First-principles data

Q: What does r2SCAN+D3(BJ) give for Ge_{C}^0 in Si2CGe (#31) (calculated in a cell of 32 atoms)?
A: The DOS within ~0.4 eV of EF is 0.155 states/eV per atom.

Q: What does WC give for Ag2CuNiAu4Sn4 (#12)?
A: The DOS within ~0.4 eV of EF is 0.414 states/eV per atom.

Task: estimate the r2SCAN result for V_{Al}^0 in Nb6AlGa (#200) (calculated in a cell of 32 atoms).
Answer: DOS within ~0.4 eV of EF 1.199 states/eV per atom

Q: What does LDA give for Ti_{Sn} in AgSnSe2 (silver tin diselenide) (#166) (25% Ti-doped)?
A: The DOS within ~0.4 eV of EF is 0.301 states/eV per atom.